SnHfS4 in P3m1, (0001)-plane biaxial strain: -1%; PBE+D3(BJ) (remark: doubtful); hole effective mass (harmonic mean over directions) 0.398 m_0
ordered In0.5Ga0.5AlO3 in Cm; PBEsol; hole effective mass (harmonic mean over directions) 3.236 m_0; polycrystalline shear modulus in the Voigt-Reuss-Hill approximation 71.14 GPa; E_VRH 186.4 GPa; Voigt-Reuss-Hill Poisson ratio ν_VRH 0.310; longitudinal sound velocity vl (polycrystalline) 7.126 km/s